According to DFT-r2SCAN, monoclinic MoW<sub>6</sub> (space group C2/m) has a ⟨d⟩ from the Mo site to its 8 NNs of 2.744 angstrom.

At the rev-vdW-DF2 level, monoclinic Mo<sub>2</sub>Pt<sub>2</sub>Se<sub>5</sub>Te<sub>3</sub> (space group Pm) shows a ⟨d⟩ from the Mo site to its 8 NNs of 2.729 angstrom.